ZrTiO4 (P2/c), (001) surface, 10.2 Å film / PBE / ionization energy: 5.9 eV